First-principles data

Bi$_2$InO$_4$F(010) [C2/m, monoclinic], 5.1 Å thick by r²SCAN+D3(BJ) → valence band maximum below the vacuum level 5.53 eV
TlAsTe2 [R3m], (11-20) surface, 10.4 Å film by LDA → valence band maximum below the vacuum level 4.88 eV
CdHg4Se3Te2 [Imm2], (100) surface, 8.9 Å film by PBEsol → valence band maximum below the vacuum level 5.14 eV
ThCuPO(100) [P4/nmm, tetragonal], 3.9 Å thick by r²SCAN+D4 → valence band maximum below the vacuum level 3.86 eV
Fr$_2$HCl(10$\bar{1}$0) [R$\bar{3}$m, rhombohedral], 8.2 Å thick by PBEsol → valence band maximum below the vacuum level 2.85 eV
ordered CdS$_{0.75}$Te$_{0.25}$(11$\bar{2}$0) [R3m, rhombohedral], 4.2 Å thick by HISS+SOC → valence band maximum below the vacuum level 6.61 eV
ScSbS3 [P21/m], sheet, 2 layers by r²SCAN+D3(BJ) → valence band maximum below the vacuum level 5.72 eV
KLiO [Cmce], (110) surface, 12.8 Å film by r²SCAN → valence band maximum below the vacuum level 2.87 eV